{"compound": "C", "space_group": "Fd-3m", "system": "Sn on C's site at the 90° Shockley partial, Burgers vector 1/6⟨112⟩, line along ⟨110⟩, glide plane (111), core structure: glide set, with the double-period reconstruction, one defect per 10.1 Å of line", "method": "r²SCAN", "remark": "this method missed its lab check in Si; the core shifts or is rebuilt, so it depends on the defects' spacing", "binding energy to the dislocation (positive = attractive) at a Fermi level 0.01 eV above the VBM [eV]": 5.06, "binding energy to the dislocation (positive = attractive) at a Fermi level 3.88 eV above the VBM [eV]": 6.26}